First-principles data

- CoRuSi4 (R-3m): PET-OMat-S (machine-learned potential) heat of formation -0.36 eV/atom
- β-tin(II) sulfide, biaxial ε∥ = -2%, (010) plane: DFT-r2SCAN maximum distance from Sn to its first-shell neighbors 2.859 Å, strain component in the direction normal to (010) 1.142 %
- Ag7In (Fm-3m): DFT-PBEsol (remark: without LO-TO splitting) highest Γ-point phonon frequency 174 cm-1
- Cu2WTi3 (P4/mmm): DFT-PBEsol near-Fermi-level density of states (DOS, window half-width ≈ 0.2 eV) 1.190 states/eV per atom, polycrystalline shear modulus in the Voigt-Reuss-Hill approximation 50.35 GPa, Young's modulus E in the Hill approximation 136.4 GPa, c11 213.7 GPa, c12 142.1 GPa, c13 133.6 GPa